| formula | symmetry | functional | result |
|---|---|---|---|
| HfNb3V8 | P3m1 | r2SCAN | electrons per atom (filled shells, Hf 5d) 3.1; band centre from the Fermi level (filled shells, Hf 5d) -1.33 eV; electrons per atom (filled shells, Nb 4d) 4.3; band centre from the Fermi level (filled shells, Nb 4d) -1.46 eV; electrons per atom (filled shells, V 3d) 4.0; band centre from the Fermi level (filled shells, V 3d) -1.20 eV |
| Y₄SiAsSe₂ | P2/m, No. 10 | r2SCAN | electrons per atom (filled shells, Y 4d) 2.0; electrons per atom (filled shells, Si 3p) 3.3; band centre from the Fermi level (filled shells, Si 3p) -1.90 eV; electrons per atom (filled shells, As 4s) 1.5; band centre from the Fermi level (filled shells, As 4s) -11.27 eV; electrons per atom (filled shells, As 4p) 4.0 |
| C10H10Na2O8S2 | P21/c | r2SCAN+rVV10 | electrons per atom (filled shells, H 1s) 0.6; band centre from the valence band top (filled shells, H 1s) -6.06 eV; electrons per atom (filled shells, C 2p) 2.9; band centre from the valence band top (filled shells, C 2p) -4.62 eV; electrons per atom (filled shells, O 2p) 4.9; band centre from the valence band top (filled shells, O 2p) -3.49 eV |
| palladium silver arsenide (Pd₂AgAs) | Cmcm, No. 63 | r2SCAN | electrons per atom (filled shells, Pd 4d) 9.2; band centre from the Fermi level (filled shells, Pd 4d) -3.30 eV; electrons per atom (filled shells, Ag 4d) 9.8; band centre from the Fermi level (filled shells, Ag 4d) -4.63 eV; electrons per atom (filled shells, As 4s) 1.7; band centre from the Fermi level (filled shells, As 4s) -11.86 eV |
| rubidium silver aluminum bromide (RbAgAl₂Br₈) | P3̄, No. 147 | r2SCAN+rVV10 | electrons per atom (filled shells, Rb 4p) 6.0; band centre from the valence band top (filled shells, Rb 4p) -9.87 eV; electrons per atom (filled shells, Ag 4d) 9.9; band centre from the valence band top (filled shells, Ag 4d) -1.81 eV; electrons per atom (filled shells, Al 3p) 1.6; electrons per atom (filled shells, Br 4p) 5.4 |
| PaIrAl₅ intermetallic | P4/mmm, No. 123 | r2SCAN | electrons per atom (filled shells, Al 3p) 1.9; band centre from the Fermi level (filled shells, Al 3p) -3.32 eV |
| TaCr3Al2C2 | P3m1 | r2SCAN | electrons per atom (filled shells, C 2p) 3.2; band centre from the Fermi level (filled shells, C 2p) -4.93 eV |
| FeIr₃Zn₂ intermetallic | Cmmm, No. 65 | r2SCAN | electrons per atom (filled shells, Fe 3d) 6.4; band centre from the Fermi level (filled shells, Fe 3d) -3.99 eV; electrons per atom (filled shells, Ir 5d) 8.3; band centre from the Fermi level (filled shells, Ir 5d) -2.80 eV; electrons per atom (filled shells, Zn 3d) 10; band centre from the Fermi level (filled shells, Zn 3d) -7.03 eV |
| Y4InTe3 | Cmmm | r2SCAN+rVV10 | electrons per atom (filled shells, Te 5s) 1.6; band centre from the Fermi level (filled shells, Te 5s) -12.64 eV; electrons per atom (filled shells, Te 5p) 4.5; band centre from the Fermi level (filled shells, Te 5p) -4.29 eV |
| Y₄GeCBi | Cmcm, No. 63 | r2SCAN | electrons per atom (filled shells, Y 4d) 1.9; electrons per atom (filled shells, Ge 4s) 1.4; band centre from the Fermi level (filled shells, Ge 4s) -8.43 eV; electrons per atom (filled shells, Ge 4p) 3.4; band centre from the Fermi level (filled shells, Ge 4p) -2.16 eV; electrons per atom (filled shells, C 2p) 3.3 |
| cesium potassium thallium fluoride (Cs₂K₃TlF₆) | C2/m, No. 12 | r2SCAN | electrons per atom (filled shells, Tl 6p) 0.5; band centre from the valence band top (filled shells, Tl 6p) -2.29 eV; electrons per atom (filled shells, F 2p) 5.8; band centre from the valence band top (filled shells, F 2p) -1.46 eV |
| VMoIrSi | F-43m | r2SCAN | electrons per atom (filled shells, Si 3p) 2.8; band centre from the Fermi level (filled shells, Si 3p) -5.01 eV |
| Na2TlCl5 | Cmcm | r2SCAN+rVV10 | electrons per atom (filled shells, Tl 6s) 1.0; band centre from the valence band top (filled shells, Tl 6s) -5.79 eV; electrons per atom (filled shells, Tl 6p) 1.3; electrons per atom (filled shells, Cl 3p) 5.5; band centre from the valence band top (filled shells, Cl 3p) -1.34 eV |
| lithium strontium niobium oxide (Li₂Sr₂Nb₄O₁₃) | I4/mmm, No. 139 | r2SCAN | electrons per atom (filled shells, Nb 4d) 2.5; band centre from the valence band top (filled shells, Nb 4d) -3.88 eV; electrons per atom (filled shells, O 2p) 5.0; band centre from the valence band top (filled shells, O 2p) -2.34 eV |
| Ca₂Cu₂Sn intermetallic | C2/c, No. 15 | r2SCAN | electrons per atom (filled shells, Cu 3d) 9.8; band centre from the Fermi level (filled shells, Cu 3d) -3.15 eV; electrons per atom (filled shells, Sn 5s) 1.7; band centre from the Fermi level (filled shells, Sn 5s) -7.63 eV; electrons per atom (filled shells, Sn 5p) 4.1; band centre from the Fermi level (filled shells, Sn 5p) -2.42 eV |
| CoBaTe₂O₈ | C2/m, No. 12 | r2SCAN+U | electrons per atom (filled shells, Te 5p) 1.4; band centre from the valence band top (filled shells, Te 5p) -5.16 eV; electrons per atom (filled shells, O 2p) 5.0; band centre from the valence band top (filled shells, O 2p) -2.91 eV |
| cesium potassium cadmium antimonide (Cs₂K₂CdSb₂) | R3̄m, No. 166 | r2SCAN+rVV10 | electrons per atom (filled shells, Cs 5p) 6.0; band centre from the valence band top (filled shells, Cs 5p) -9.43 eV; electrons per atom (filled shells, K 3p) 6.0; band centre from the valence band top (filled shells, K 3p) -14.83 eV; electrons per atom (filled shells, Cd 4d) 10; band centre from the valence band top (filled shells, Cd 4d) -8.66 eV |
| barium gadolinium gold sulfide (BaGdAuS₃) | Cmcm, No. 63 | r2SCAN | electrons per atom (filled shells, Ba 5p) 6.0; band centre from the valence band top (filled shells, Ba 5p) -12.73 eV; electrons per atom (filled shells, Gd 5d) 1.9; electrons per atom (filled shells, Gd 4f) 7.1; band centre from the valence band top (filled shells, Gd 4f) -4.62 eV; electrons per atom (filled shells, Au 5d) 9.6 |
| gadolinium iron silicide (Gd₂Fe₃Si₅) | P4/mnc, No. 128 | r2SCAN | electrons per atom (filled shells, Gd 5d) 2.5; band centre from the Fermi level (filled shells, Gd 5d) -3.10 eV; electrons per atom (filled shells, Gd 4f) 7.1; band centre from the Fermi level (filled shells, Gd 4f) -4.83 eV; electrons per atom (filled shells, Fe 3d) 7.1; band centre from the Fermi level (filled shells, Fe 3d) -1.92 eV |
| rubidium copper fluoride (Rb₂CuF₄) | Cmce, No. 64 | r2SCAN+U | electrons per atom (filled shells, Rb 4p) 6.0; band centre from the valence band top (filled shells, Rb 4p) -8.35 eV; electrons per atom (filled shells, Cu 3d) 9.1; band centre from the valence band top (filled shells, Cu 3d) -2.67 eV; electrons per atom (filled shells, F 2p) 5.8; band centre from the valence band top (filled shells, F 2p) -2.39 eV |
| Sc₂CoIr intermetallic | P4/mmm, No. 123 | r2SCAN | electrons per atom (filled shells, Sc 3d) 1.9; band centre from the Fermi level (filled shells, Sc 3d) -2.21 eV; electrons per atom (filled shells, Co 3d) 7.9; band centre from the Fermi level (filled shells, Co 3d) -1.73 eV; electrons per atom (filled shells, Ir 5d) 8.1; band centre from the Fermi level (filled shells, Ir 5d) -2.86 eV |
| barium bismuth copper sulfide (Ba₂BiCu₂S₅) | C2/m, No. 12 | r2SCAN | electrons per atom (filled shells, Ba 5p) 6.0; band centre from the Fermi level (filled shells, Ba 5p) -12.56 eV; electrons per atom (filled shells, Bi 6s) 2.0; band centre from the Fermi level (filled shells, Bi 6s) -10.03 eV; electrons per atom (filled shells, Bi 6p) 2.2; electrons per atom (filled shells, Cu 3d) 9.7 |
| lithium strontium titanium fluoride (LiSrTiF₆) | Cc, No. 9 | r2SCAN+U | electrons per atom (filled shells, Ti 3d) 1.9; band centre from the valence band top (filled shells, Ti 3d) -3.69 eV; electrons per atom (filled shells, F 2p) 5.7; band centre from the valence band top (filled shells, F 2p) -5.71 eV |
| Sr3Rh3Ga8 | Immm | r2SCAN | electrons per atom (filled shells, Rh 4d) 8.5; band centre from the Fermi level (filled shells, Rh 4d) -2.28 eV; electrons per atom (filled shells, Ga 4s) 1.2; band centre from the Fermi level (filled shells, Ga 4s) -6.38 eV; electrons per atom (filled shells, Ga 4p) 2.2; band centre from the Fermi level (filled shells, Ga 4p) -2.90 eV |
| V₆FeCo intermetallic | P4/mmm, No. 123 | r2SCAN | electrons per atom (filled shells, V 3d) 4.0; band centre from the Fermi level (filled shells, V 3d) -1.76 eV; electrons per atom (filled shells, Fe 3d) 6.8; band centre from the Fermi level (filled shells, Fe 3d) -2.59 eV; electrons per atom (filled shells, Co 3d) 7.8; band centre from the Fermi level (filled shells, Co 3d) -2.51 eV |
| U₂Pd₂Sn intermetallic | P4/mbm, No. 127 | r2SCAN | electrons per atom (filled shells, Sn 5s) 1.3; band centre from the Fermi level (filled shells, Sn 5s) -7.40 eV; electrons per atom (filled shells, Sn 5p) 2.6; band centre from the Fermi level (filled shells, Sn 5p) -2.51 eV |
| K₃PuO₄(OH)₂·2H₂O | P2₁/c, No. 14 | r2SCAN+U | electrons per atom (filled shells, K 3p) 6.0; band centre from the valence band top (filled shells, K 3p) -11.64 eV; electrons per atom (filled shells, Pu 6d) 1.7; band centre from the valence band top (filled shells, Pu 6d) -2.96 eV; electrons per atom (filled shells, Pu 5f) 4.8; band centre from the valence band top (filled shells, Pu 5f) -1.51 eV |
| YAuBi₂ intermetallic | P4/nmm, No. 129 | r2SCAN+rVV10 | electrons per atom (filled shells, Bi 6p) 3.4; band centre from the Fermi level (filled shells, Bi 6p) -3.06 eV |
| C₄H₁₂CoO₉ | Cc, No. 9 | r2SCAN+U+rVV10 | electrons per atom (filled shells, Co 3d) 7.2; band centre from the valence band top (filled shells, Co 3d) -2.08 eV; electrons per atom (filled shells, H 1s) 0.4; band centre from the valence band top (filled shells, H 1s) -7.14 eV; electrons per atom (filled shells, C 2p) 2.4; band centre from the valence band top (filled shells, C 2p) -5.28 eV |
| CaRhPtGe2 | I-4m2 | r2SCAN | electrons per atom (filled shells, Rh 4d) 8.4; band centre from the Fermi level (filled shells, Rh 4d) -3.01 eV; electrons per atom (filled shells, Pt 5d) 9.0; band centre from the Fermi level (filled shells, Pt 5d) -4.31 eV; electrons per atom (filled shells, Ge 4s) 1.5; band centre from the Fermi level (filled shells, Ge 4s) -9.53 eV |
| ZnSn2Se4 | C2 | r2SCAN+rVV10 | electrons per atom (filled shells, Zn 3d) 10; band centre from the valence band top (filled shells, Zn 3d) -7.27 eV; electrons per atom (filled shells, Sn 5s) 1.6; band centre from the valence band top (filled shells, Sn 5s) -7.24 eV; electrons per atom (filled shells, Sn 5p) 1.9; electrons per atom (filled shells, Se 4p) 4.6 |
| Ti₂Cu₂Nd₂Ba₂O₁₁ | P4/mmm, No. 123 | r2SCAN+U | electrons per atom (filled shells, Ba 5p) 5.9; band centre from the valence band top (filled shells, Ba 5p) -11.11 eV; electrons per atom (filled shells, Nd 5d) 1.2; band centre from the valence band top (filled shells, Nd 5d) -3.11 eV; electrons per atom (filled shells, Cu 3d) 9.2; band centre from the valence band top (filled shells, Cu 3d) -3.65 eV |